| Crystal | System | Functional | Remark | Infrared intensity I⊥ (per cell, field perpendicular to the surface plane) [km/mol] |
|---|---|---|---|---|
| amorphous SiO2 surface with 4.1 OH groups per nm² | band of the Si-O stretch of OH bonded to Si (mixed with the motion of the slab's own bonds; the lower in wavenumber of 2 such; one mode per cell) at the reacting site before the step O-H* + (O)2Hf(C5H5)(NMe2)* → (O)3Hf(C5H5)* + HNMe2 (earlier: HfCp(NMe2)3 binds at O-H and loses NMe2 as HNMe2, then the grafted group loses NMe2 as HNMe2 to another O-H), 1.5 nm² cell | rev-vdW-DF2 | not checked against measurements; one small patch, and a learned potential made the glass | 0.0 |
| otherwise H-covered Si(001)-2×1 | band of the rock of GeH3 bonded to Ge (mixed with the rock of GeH3 bonded to Si; 2 modes per cell) at the reacting site after the step Ge2H6(g) → GeH3* + GeH3* (at neighbouring atoms of two dimers in one row (bare Si and bare Ge)), 2.4 nm² cell | r2SCAN+rVV10 | not checked against measurements; the product may have lower forms | 1.4 |